First-principles data

orthorhombic Zr3Ru2WSi3 (Amm2)
functional: MACE-MPA-0 (machine-learned potential)
remark: doubtful: the cell and its end members may not have kept one structure
enthalpy of mixing ΔH_mix from the P-62m end members ZrRuSi and ZrWSi: -1.402 meV per atom